DFT results

At the HSE06 on r2SCAN geometries level, a Zn atom (bonded to 4 O; 2.35 Å from the defect) at interstitial H (charge -1; as a hydroxyl; nearest metals Ga at 2.3 Å, Zn at 2.4 Å, Zn at 2.7 Å, Ga at 2.8 Å and In at 2.9 Å) in low-density amorphous InGaZnO<sub>4</sub> (5.53 g/cm³) (remark: such values missed their lab check; a learned potential made the glass; metals trap two of the electrons, and in HSE06 such forms are almost never as stable as charge +1) shows a quadrupole coupling C_Q of ⁶⁷Zn of -11.8 MHz.
At the r²SCAN level, a Zn atom (bonded to 4 O; 3.20 Å from the defect) at an O vacancy (charge +2; the missing O was bonded to 1 In and 3 Zn; nearest metals In at 2.0 Å, Zn at 2.4 Å, Zn at 2.4 Å, Zn at 2.5 Å and Zn at 3.1 Å) in amorphous In-Ga-Zn oxide (In:Ga:Zn = 1:1:4) (remark: such values missed their lab check; a learned potential made the glass) shows a quadrupole coupling C_Q of ⁶⁷Zn of 31.7 MHz and a field-gradient asymmetry η of 0.17.
At the r²SCAN level, a Zn atom (bonded to 4 O; 2.92 Å from the defect) at interstitial H (charge +1; as a hydroxyl; nearest metals Zn at 2.5 Å, In at 2.6 Å, Zn at 2.6 Å, Zn at 2.6 Å and Zn at 2.6 Å) in indium zinc oxide (amorphous, 1 In per 3 Zn) (remark: such values missed their lab check; a learned potential made the glass) shows a quadrupole coupling C_Q of ⁶⁷Zn of 17.8 MHz and a field-gradient asymmetry η of 0.66.
According to r²SCAN, a Zn atom (bonded to 4 O; 2.97 Å from the defect) at interstitial H (charge -1; as H on metal; nearest metals In at 1.9 Å, In at 1.9 Å, Zn at 3.0 Å, Ga at 3.3 Å and In at 3.4 Å) in amorphous In-Ga-Zn oxide (In:Ga:Zn = 2:2:1) (remark: such values missed their lab check; a learned potential made the glass; usually not the lowest form at this charge) has a quadrupole coupling C_Q of ⁶⁷Zn of -26.4 MHz and a field-gradient asymmetry η of 0.82.
At the r²SCAN level, a Zn atom (bonded to 4 O; 2.74 Å from the defect) at interstitial H (charge -1; as a hydroxyl; nearest metals In at 2.6 Å, In at 2.6 Å, Zn at 2.7 Å, In at 2.7 Å and Zn at 2.7 Å) in indium zinc oxide (amorphous, 1 In per 1 Zn) (remark: such values missed their lab check; a learned potential made the glass; the structure isn't a minimum in HSE06; it may ionize in a larger cell; metals trap two of the electrons, and in HSE06 such forms are almost never as stable as charge +1; includes a lasting rearrangement of the glass) shows a quadrupole coupling C_Q of ⁶⁷Zn of 18.9 MHz and a field-gradient asymmetry η of 0.54.
According to LAK on r2SCAN geometries, a Zn atom (bonded to 4 O; 3.58 Å from the defect) at an O vacancy (charge +2; the missing O was bonded to 2 In, 1 Ga and 1 Zn; nearest metals In at 2.1 Å, Ga at 2.2 Å, Zn at 2.5 Å, Zn at 3.6 Å and In at 3.6 Å) in amorphous oxide with a metal composition of In:Ga:Zn = 1:3:2 (remark: such values missed their lab check; a learned potential made the glass) has a quadrupole coupling C_Q of ⁶⁷Zn of 23.6 MHz.
At the r²SCAN level, a Zn atom (bonded to 4 O; to 3 O without the defect; 2.52 Å from the defect) at interstitial H (charge -1; as a hydroxyl; nearest metals Zn at 2.3 Å, Zn at 2.4 Å, Ga at 2.5 Å, Zn at 2.5 Å and Zn at 2.6 Å) in gallium zinc oxide (amorphous, 1 Ga per 5 Zn) (remark: such values missed their lab check; a learned potential made the glass; it may ionize in a larger cell; metals trap two of the electrons, and in HSE06 such forms are almost never as stable as charge +1; includes a lasting rearrangement of the glass; the sign means little, as η is near 1) shows a quadrupole coupling C_Q of ⁶⁷Zn of -28.3 MHz and a field-gradient asymmetry η of 0.99.
At the HSE06 on r2SCAN geometries level, a Zn atom (bonded to 4 O at 1.92 to 2.04 Å) in amorphous oxide with a metal composition of In:Ga:Zn = 2:1:1 (pristine structure from quench run 4) (remark: such values missed their lab check; a learned potential made the glass) shows a quadrupole coupling C_Q of ⁶⁷Zn of -20.1 MHz.
According to HSE06 on r2SCAN geometries, a Zn atom (bonded to 4 O at 1.93 to 2.07 Å) in amorphous oxide with a metal composition of In:Ga:Zn = 3:1:2 (pristine structure from quench run 3) (remark: such values missed their lab check; a learned potential made the glass) has a quadrupole coupling C_Q of ⁶⁷Zn of -21.8 MHz.
According to HSE06 on r2SCAN geometries, a Zn atom (bonded to 3 O; 2.72 Å from the defect) at an O vacancy (charge +2; the missing O was bonded to 4 Zn; nearest metals Zn at 2.2 Å, Zn at 2.3 Å, Zn at 2.5 Å, Zn at 2.6 Å and Zn at 2.7 Å) in amorphous oxide with a metal composition of In:Ga:Zn = 1:3:6 (remark: such values missed their lab check; a learned potential made the glass) has a quadrupole coupling C_Q of ⁶⁷Zn of 51.1 MHz.
At the r²SCAN level, a Zn atom (bonded to 4 O; 3.92 Å from the defect) at an O vacancy holding one H (charge +1; as H on metal; the missing O was bonded to 2 In, 1 Ga and 1 Zn; nearest metals In at 2.1 Å, In at 2.3 Å, Ga at 2.3 Å, Zn at 3.0 Å and Zn at 3.4 Å) in amorphous oxide with a metal composition of In:Ga:Zn = 2:1:3 (remark: such values missed their lab check; a learned potential made the glass; the sign means little, as η is near 1) shows a quadrupole coupling C_Q of ⁶⁷Zn of -17.9 MHz and a field-gradient asymmetry η of 0.96.
At the LAK on r2SCAN geometries level, a Zn atom (bonded to 5 O; to 4 O without the defect; 2.57 Å from the defect) at interstitial H (charge +1; as a hydroxyl; nearest metals Zn at 2.4 Å, Zn at 2.5 Å, Zn at 2.6 Å, Zn at 2.6 Å and Zn at 2.7 Å) in indium zinc oxide (amorphous, 1 In per 5 Zn) (remark: such values missed their lab check; a learned potential made the glass; includes a lasting rearrangement of the glass) shows a quadrupole coupling C_Q of ⁶⁷Zn of -13.1 MHz.
According to HSE06 on r2SCAN geometries, a Zn atom (bonded to 5 O; 2.21 Å from the defect) at an O vacancy (charge +2; the missing O was bonded to 2 In and 2 Zn; nearest metals Zn at 2.2 Å, In at 2.4 Å, In at 2.5 Å, Zn at 2.7 Å and Ga at 3.4 Å) in amorphous oxide with a metal composition of In:Ga:Zn = 3:1:1 (remark: such values missed their lab check; a learned potential made the glass) has a quadrupole coupling C_Q of ⁶⁷Zn of 24.4 MHz.